crystal	system	theory	remark	ΔE<sub>B</sub>(Ga 1s, initial state) with respect to the pristine-film Ga average [eV]	initial-state ΔBE(Ga 1s) vs. the same atom without the defect [eV]
a-Ga<sub>2</sub>O<sub>3</sub>	Ga atom (bonded to 5 O; 3.10 Å from the defect) at interstitial H (charge -1; as a hydroxyl; nearest metals Ga at 2.3 Å, Ga at 2.5 Å, Ga at 2.7 Å, Ga at 2.8 Å and Ga at 3.0 Å)	DFT (r2SCAN)	not checked against measurements; a learned potential made the glass; metals trap two of the electrons; includes a lasting rearrangement of the glass; without the cell's charged background, about 0.2 eV higher per unit of positive charge; with the core hole its sign may differ	0.11	0.28